Computed values

LaPd₆Sb (P4/mmm)
functional: MACE-MPA-0 (machine-learned potential)
enthalpy of formation: -0.58 eV per atom

MnRh₂Y (P4/mmm)
functional: PET-OMat-S (machine-learned potential)
enthalpy of formation: -0.48 eV per atom

Sb2Se2Te (R3m)
functional: optPBE-vdW
enthalpy of formation: -0.23 eV per atom

Au₃CuNi₂Sn₆ (P3̄1m), P3̄1m ordering, 33% unlike pairs
functional: DFT (PBEsol)
enthalpy of formation: -0.24 eV per atom